DFT results

1. Ir(111) precovered with 0.25 ML O at fcc hollow sites in a (2×2) arrangement, plus 11.8 adsorbed F per nm², reaction HF(g) → F(surface) + 1/2 H2(g), surface unit cell of 1.02 nm²: RPBE//r2SCAN+rVV10 (remark: r2SCAN+rVV10 missed its lab check; a rebuilt layer, which a real surface needn't reach; r2SCAN+rVV10's magnetism here may be an artefact) integral reaction energy at this coverage, averaged from zero coverage 0.88 eV
2. niobium (110) surface, bare before adsorption, with 6.5 × 10¹⁴ S atoms/cm² adsorbed, reaction S(g) → S(surface), surface unit cell of 0.92 nm²: r2SCAN+rVV10 (remark: this method missed its lab check) integral reaction energy at this coverage, averaged from zero coverage -6.54 eV
3. Si(111) slab with Cl surface coverage of 10.4 atoms per square nanometre, built from the bare (2×2) surface with adatoms and rest atoms, reaction HCl(g) → Cl(surface) + 1/2 H2(g), surface unit cell of 1.53 nm²: r2SCAN+rVV10 (remark: this method missed its lab check on metals; a rebuilt layer, which a real surface needn't reach) integral reaction energy at this coverage, averaged from zero coverage -1.55 eV
4. hydroxylated (111) face of MgO with chlorine in place of 9.8 of the original 13.1 bridge-bonded OH groups per square nanometer, reaction OH(surface) + HCl(g) → Cl(surface) + H2O(g), surface unit cell of 0.92 nm²: r2SCAN+rVV10 (remark: not checked against measurements; a rebuilt layer, which a real surface needn't reach) integral reaction energy at this coverage, averaged from zero coverage 0.34 eV, interval-averaged reaction energy (coverage from 6.6/nm² to the current coverage) 0.67 eV